DFT results

## gas-phase dissociative ionization e⁻ + TiCpCl3 → TiCl3⁺ + Cp + 2 e⁻
r2SCAN-D4//ωB97X-D3(BJ) results
remark: not checked against measurements
thermochemical reaction threshold ΔE(0 K): 11.88 eV

## the reaction CH2NC(CH3)NC* + O* → CHNC(CH3)NC* + OH* on Rh(111)
harmonic transition-state theory on optB88-vdW//rev-vdW-DF2 results
remark: the same calculation in rev-vdW-DF2 missed its lab check on barriers
log10 of the forward rate coefficient in s⁻¹ per surface site at 200 °C, for unit coverages of the reactants: 2.7
log10 of the forward rate coefficient in s⁻¹ per surface site at 300 °C, for unit coverages of the reactants: 4.5
log10 of the forward rate coefficient in s⁻¹ per surface site at 400 °C, for unit coverages of the reactants: 5.8
log10 kb (s⁻¹ per site, unit coverages) at 300 °C: 4.3

## gas-phase DEA reaction SiFI2 + e⁻ → SiFI⁻ + I
PBE0-D3(BJ)//ωB97X-D3(BJ) results
remark: not checked against measurements
thermochemical reaction threshold ΔE(0 K): 0.35 eV

## cubic yttrium(III) oxide (space group Ia-3), Ti interstitial (Ti_i)
DFT-r2SCAN results
remark: this charge state isn't settled; may be far off, from a poor partition
net atomic charge of Ti from Bader analysis, defect charge state -1: 1.11 e
net atomic charge of Ti from Bader analysis, defect charge state -2: 1.10 e
net atomic charge of Ti from Bader analysis, defect charge state -3: 1.12 e